Simulation summary

cubic K2TeBr6 (space group Fm-3m, no. 225) by r2SCAN+rVV10 => elastic constant (C11) 25.3 GPa, elastic constant (C12) 13.4 GPa, elastic constant (C44) 10.4 GPa